Calculated properties

Calculations on Mg2Zn3S2Te3 (space group R3m) (-1% uniaxial strain along [1-100]) with HSE06 yield a mean transverse strain ε_trans of 0.295 %.
With r²SCAN, we obtain for TiNb3CN3 (space group P3m1) (-3.6% uniaxial strain along [11-20]) a mean transverse strain ε_trans of 1.060 %.